Co2Pt8ZnCd in I4/mmm, tetragonal by r2SCAN -> lattice constant a 3.909 Å, lattice constant c 23.13 Å, density 17.45 g/cm³, mean distance to the nearest neighbour 2.695 Å, shortest distance from Zn to its first shell of neighbours 2.764 Å, longest distance from Zn to its first shell of neighbours 2.774 Å
ScIrGa2 in Cmcm, orthorhombic, P = 6 GPa by optB88-vdW -> computed band gap 0.00 eV
Ag2ZnGeTe4 in I-42m by PET-MAD-S 1.6 (machine-learned potential) -> shear modulus (Hill average) 16.51 GPa, Young's modulus (Hill average) 44.11 GPa, elastic constant C11 55.79 GPa, elastic constant C12 37.52 GPa, elastic constant C13 38.32 GPa, elastic constant C33 65.94 GPa
HgZn4STe4 in R3m, rhombohedral, +0.5% uniaxial strain parallel to [1-100] by r2SCAN -> energy relative to the unstrained cell 0.124 meV/atom, uniaxial stress, positive in tension 0.282 GPa
manganese disulphide (MnS2) in P-3m1, trigonal by LAK -> largest spin moment on one atom 3.213 μB [expt.: MnS2 (Pa-3): ordered moment = 5 μB (for Mn, 4.2 K)]
Pb2Cd2S3Se in R-3m, rhombohedral by PBEsol (remark: without LO-TO splitting) -> highest zone-center phonon frequency 242 cm⁻¹
Al4TeSeS2 in R3m, rhombohedral, P = 1 GPa by DD-r²SCANH -> computed band gap 1.49 eV
Cu2HgSiSe4 in I-42m, tetragonal, (001) biaxial strain, ε = -4.5% by HISS+SOC -> volume 21.6 Å³ per atom
AgCu4Sn in F-43m by PET-MAD-S 1.6 (machine-learned potential) -> longitudinal speed of sound in a polycrystal 4.230 km/s, transverse speed of sound in a polycrystal 2.086 km/s, elastic Debye temperature 287.9 K
K3NaO2 in P-4m2 by PBEsol -> volume 19.7 Å³ per atom
InGa3P3As in Amm2 by MACE-MPA-0+D3(BJ) (machine-learned potential) -> lowest optical phonon at the zone centre (negative if imaginary) 63.60 cm⁻¹
CrFeIr2 in I-4m2 by r2SCAN -> density of states within about 0.2 eV of the Fermi level 0.966 states/eV per atom, mean Fermi velocity 3.131 10⁵ m/s, spin polarisation near the Fermi level 28.81 %, largest spin moment on one atom 2.921 μB
Mg2HfZn6 in P6/mmm, hexagonal by HISS -> computed band gap 0.00 eV
RhPt in P4/mmm, tetragonal by r²SCAN+rVV10 -> volume 14.3 Å³ per atom
CaLiAs in I4/mmm, tetragonal by LDA -> density of states within about 0.2 eV of the Fermi level 0.187 states/eV per atom
GaSnSb in P-3m1, trigonal, +1.5% uniaxial strain parallel to [1-100] by OFR2 -> volume 30.8 Å³ per atom